r2SCAN+rVV10 predicts that hydroxylated α-quartz SiO$_{2}$(0001) with 9.7 geminal silanols per nm², after adsorption of 4.2 HF per nm² (surface area of 1.44 nm² per cell) (remark: a rebuilt layer, which a real surface needn't reach; from a provisional projection) has an average F–Si ICOHP of added F bonded to 1 Si of -8.88 eV and an avg. F-Si bond order from ICOBI, added F on 1 Si of 0.65. r2SCAN+rVV10 predicts that Si$_{0.5}$Ge$_{0.5}$(100)(2×1) with one H per dimer atom, after H-to-F exchange of 1.6 H/nm² (surface area of 1.23 nm² per cell) (remark: from a provisional projection; one random arrangement of the alloy) has an average F–Si ICOHP of added F bonded to 1 Si of -8.04 eV and an avg. F-Si bond order from ICOBI, added F on 1 Si of 0.66.